α-alumina, point defect Ta_Al, net spin moment: 1 μB for charge -3, 0 μB for charge -4, metastable defect configuration for charge -3 by r2SCAN (remark: one charge is never the lowest (negative U); an unsure charge correction; such values missed their lab check) => emission width at 0 K (hole capture at charge -4) 0.63 eV
monoclinic HfO2 (space group P21/c), interstitial W, net spin 1 μB at charge -3 and 0 μB at charge -4 by r2SCAN (remark: one charge is never the lowest (negative U); one charge would lose its carrier to a band; the host also self-traps holes; such values missed their lab check) => emission width at 0 K (hole capture at charge -4) 0.38 eV
monoclinic ZrO2 (space group P21/c), interstitial N, net spin 1 μB at charge 0 and 0 μB at charge -1, in a metastable form at charge 0 by HSE06 (remark: one charge is never the lowest (negative U); the host also self-traps holes; such values missed their lab check) => emission width at 0 K (hole capture at charge -1) 0.57 eV
wurtzite aluminum nitride, point defect Mo_Al, overall spin moment 0 μB when the defect charge is +3, 1 μB when it is +2 by DD-r²SCAN (remark: such values missed their lab check) => emission width at 0 K (electron capture at charge +3) 0.58 eV
monoclinic gallium oxide, point defect Na_Ga, Ga site with 6 O ligands, mean bond length 2.00 Å, net spin moment 1 μB when the charge is -1 and 0 μB when it is -2 by r2SCAN (remark: such values missed their lab check) => emission width at 0 K (electron capture at charge -1) 0.43 eV
silicon-I, (Sn_Si–C_i) defect complex, overall spin moment 1 μB when the defect charge is +1, 0 μB when it is 0 by r2SCAN (remark: such values missed their lab check) => emission width at 0 K (electron capture at charge +1) 0.12 eV